Within hybrid DFT (HSE06), the C–vacancy complex (CSi–VO) in α-quartz silicon dioxide (remark: C_Si–v_O(0) may not be converged; C_Si–v_O(0) has rearranged away from the named sites) is found to have a transition level ε(0/−1) measured from the VBM of 6.67 eV and a transition level ε(0/−1) measured down from the CBM of 1.11 eV.

Within DFT (r2SCAN), the (0001) facet of aluminium sulphide (Al2S3) [R-3c, #167] (Al termination above 3 S) is found to have a bulk CBM minus lowest unoccupied surface-state energy of 0.46 eV and a mean of the two principal surface stresses (tension positive) of 0.1 N/m.

The (001) facet of Mn2Sb3Te [Pm, #6] (Te termination above Mn) was studied in DFT (r2SCAN), where its vacuum work function equals 4.81 eV.

Within hybrid DFT (HSE06), the Sb–vacancy complex (SbSi–VGe) in zinc-blende Si0.5Ge0.5 [F-43m, #216] (long-range-ordered alloy) (remark: Sb_Si–v_Ge(-1) can rearrange into a lower defect; Sb_Si–v_Ge can rearrange into a lower defect; v_Ge(-2) can rearrange into a lower defect) is found to have a pair binding energy ((Sb_Si–Va_Ge)[−1] from Sb_Si[+1] + Va_Ge[−2], energy cost of separating the pair) of 1.90 eV.

Within r2SCAN with HSE06 band edges, F-site O (OF) in elpasolite Cs2NaScF6 [Fm-3m, #225] is found to have an emission FWHM at 300 K for electron capture in charge state 0 of 0.76 eV.

Cl on Te's site next to a vacancy of Te in zinc-blende CdTe [F-43m] was studied in hybrid DFT (HSE06), where its metastable transition level ε(+3/+2) measured from the VBM equals 1.12 eV and its metastable transition level ε(+3/+2) measured down from the CBM equals 0.40 eV.

Within DFT (r2SCAN), the (110) facet of B2CS [I-42d, #122] (B termination above CS) is found to have a bulk CBM minus lowest unoccupied surface-state energy of 0.44 eV and a mean of the two principal surface stresses (tension positive) of 0.2 N/m.

The (011) facet of cesium tribromocuprate(II) (CsCuBr3) [C2221, #20] (half a layer of Br termination above CuBr, from the bulk band edges) was studied in r2SCAN+rVV10, where its CBM depth below vacuum equals 5.73 eV.

The (130) facet of Ba4Y2Cu5FeO14 [Cmmm, #65] (half a layer of O termination above half a layer of O, O, O, BaCu and YCu) was studied in DFT (r2SCAN), where its vacuum work function equals 4.56 eV.

S-site N (NS) in BaLaAgSe2S [Cmcm, #63] was studied in r2SCAN+rVV10 with HSE06 band edges, where its E_ZPL (electron capture, initial charge 0) equals 1.86 eV, its lattice relaxation energy for electron capture by the 0 charge state equals 0.63 eV, its average vibrational quantum for electron capture by a centre of charge 0 equals 17 meV, its S (Huang–Rhys, lower bound) for e⁻ capture at q = 0 equals 36.7, its classical ΔEb for nonradiative electron capture at charge 0 equals 0.60 eV and its luminescence peak if a centre of charge 0 captures an electron radiatively equals 1.23 eV.

Within r2SCAN with HSE06 band edges, O-site N (NO) in ZnAl10O16 [R3m, #160] (Wyckoff site 9b, x = 0.15, y = 0.85, z = 0.27) (remark: further charges may be stable) is found to have a transition level ε(0/−1) measured from the VBM of 2.04 eV and a transition level ε(0/−1) measured down from the CBM of 4.37 eV.

Interstitial V in alpha-Mg2V2O7 [P21/c] was studied in r2SCAN with HSE06 band edges, where its N_unpaired (q = +4) equals 1, its N_unpaired (q = +3) equals 2 and its N_unpaired (q = +2) equals 1.

Be on B's site in Mg8B5N10I [Imma] (site 8h at 0 0.11 0.1) was studied in hybrid DFT (HSE06) (remark: further charges may be stable), where its transition level ε(0/−1) measured from the VBM equals 0.94 eV and its transition level ε(0/−1) measured down from the CBM equals 2.99 eV.

Within DFT (r2SCAN), the (100) surface of Ba6ZrO8 [Fm-3m] (ending in O over Ba4O2, from the bulk band edges) is found to have a CBM depth below vacuum of 0.40 eV.

Within r2SCAN+U, the (0001) facet of RbW3Cl9 [P-3, #147] (Rb termination above 6 Cl) is found to have an out-of-plane displacement of outer rubidium atoms (positive away from the slab centre) of -1.05 Å.

A vacant Se site (VSe) in AgIn5Se8 [P-42m, #111] (4n site at (0.28, 0.28, 0.88), growth conditions most favorable to the defect) was studied in r2SCAN+rVV10 with HSE06 band edges, where its defect formation energy at the valence band maximum (q = +2) equals 1.08 eV, its defect formation energy at the valence band maximum (q = +1) equals 1.00 eV, its defect formation energy at the valence band maximum (q = 0) equals 1.16 eV, its defect formation energy at the valence band maximum (q = -1) equals 2.35 eV and its defect formation energy at the valence band maximum (q = -2) equals 3.94 eV.

Within r2SCAN+rVV10 with HSE06 band edges, Sn on As's site in BaGe2As2 [P42mc] is found to have a N_unpaired (q = 0) of 1 and a N_unpaired (q = -1) of 0.00.

O vacancy in SrCa4O5 [C2/m] (site 2c at 0 0 0.5) was studied in r2SCAN with HSE06 band edges (remark: further charges may be stable), where its N_unpaired (q = +2) equals 0.00, its N_unpaired (q = +1) equals 1 and its N_unpaired (q = 0) equals 0.00.

Within r2SCAN+U, a disordered solid solution of In2V0.625Ti0.375O5 [Pna21, #33] is found to have a formation enthalpy of -2.25 eV atom⁻¹.

The As–Ge complex (AsSi–GeSi) in elemental silicon (Si) was studied in DFT (r2SCAN), where its E(d = 3.85 Å) − E(nearest pair) for q = +1 (lowest found) equals 0.00 eV, its E(d = 4.52 Å) − E(nearest pair) for q = +1 (lowest found) equals 0.01 eV and its E(d = 5.45 Å) − E(nearest pair) for q = +1 (lowest found) equals 0.00 eV.

N on S's site in RhSF [P3m1] (in the growth that favours it most) was studied in r2SCAN+rVV10 with HSE06 band edges, where its formation energy with the Fermi level at midgap equals 2.17 eV.

The (110) facet of Sc4O [Cmce, #64] (O termination above 2 Sc) was studied in DFT (r2SCAN), where its vacuum work function equals 3.39 eV.

Ba-site La (LaBa) in dibarium titanate (Ba2TiO4) [P21/c, #14] (on the 4e position, fractional coordinates 0.03, -0.0, 0.3) was studied in r2SCAN with HSE06 band edges, where its FWHM at 300 K of the luminescence from hole capture by a centre of charge 0 equals 0.74 eV.

A vacant N site (VN) in SrSiN2 [P21/c, #14] (on the 4e position, fractional coordinates 0.29, 0.09, 0.92) was studied in r2SCAN with HSE06 band edges, where its FWHM at 300 K of the luminescence from hole capture by a centre of charge 0 equals 0.66 eV.